DFT results

Crystal & Symmetry & Theory & Formation energy [eV/atom] & lab value \\
\hline
2H-SnS₂ & - & vdW-DF-cx & -0.4 & formation enthalpy -40 kcal/mol (298 K) \\
Mg₆B₁₄O₂₆(SO₄) & R3, No. 146 & r2SCAN & -2.6 & - \\
half-Heusler ZrNiGe & F4̄3m, No. 216 & rev-vdW-DF2 & -0.8 & - \\
Lu₂YO₃(OH)Se & R3̄m, No. 166 & optB86b-vdW & -3.0 & - \\